crystal & symmetry & case & theory & remark & work function [eV] \\
\hline
BaPd$_2$Sb$_2$ & - & (100) surface slab, ~7 Å thick, outermost Pd replaced by Cu & optB88-vdW & - & 3.9 \\
WIr$_2$Ga & P4/mmm & (110) slab, d$_{slab}$ = 10.0 Å & HSEsol+SOC & - & 4.8 \\
GdPtSi & I4$_1$md & (110) slab, d$_{slab}$ = 5.8 Å & DFT-HSE06 & - & 3.8 \\
CoIn$_2$ & - & (101) surface slab, thickness ≈ 8 Å & DFT-r2SCAN & doubtful: the cells may be in different spin or electronic states, so their differences needn't come from the stated change & 4.4 \\
PtSeTe & P3m1 & (11$\bar{2}$0) slab, d$_{slab}$ = 5.9 Å & r2SCAN+SOC & - & 5.1 \\
Sr$_3$Al$_2$Sn$_4$ & C2/m & (010) slab, d$_{slab}$ = 4.5 Å & DFT-PBEsol & - & 3.6 \\
ScIr$_2$Ga$_4$ & R$\bar{3}$m & (0001) slab, d$_{slab}$ = 13.8 Å & r2SCAN+D3(BJ)+SOC & - & 4.2 \\
Co2NiCu3 & P3m1 & (11-20) surface, 7.4 Å film & DFT-HSE06 & doubtful & 4.3 \\
Fe (iron) & - & (0001) surface slab, thickness ≈ 8 Å & DFT (LDA) & doubtful & 5.5 \\
SnHgS$_2$ & P$\bar{3}$m1 & (11$\bar{2}$0) slab, d$_{slab}$ = 10.9 Å & HSEsol & doubtful & 4.4 \\
NbAsSe$_5$ & - & Ti$_{Nb}$ in a sheet, on 1 of 4 sublattice sites & DFT-PBEsol & doubtful & 4.8 \\
Mg$_2$Rh$_2$Si & P4/mbm & (100) slab, d$_{slab}$ = 9.1 Å & DFT (LDA) & - & 3.9 \\
NiGe (nickel germanide) & - & (10$\bar{1}$0) surface slab, ~10 Å thick, outermost Ni replaced by Pd & MGGAC & - & 4.8 \\
BaAl2Ge2 & I4/mmm & (101) surface, 16.1 Å film & EV93 & - & 3.6 \\
AlNbC$_2$ & R$\bar{3}$m & (11$\bar{2}$0) slab, d$_{slab}$ = 4.7 Å & DFT-r2SCAN & - & 4.4 \\
BaAg$_2$AlSe$_4$ & I222 & (010) slab, d$_{slab}$ = 10.7 Å & DFT-HSE06 & - & 6.0 \\